{"formula": "zincblende Si0.5Ge0.5", "case": "boron–oxygen defect pair (B_Ge–O_i), an ordered alloy, charge -1, Cs symmetry, atom: the defect's O, with 1 B and 1 Si as neighbours", "xc": "r²SCAN", "bond angle B-O-Si [degrees]": 166}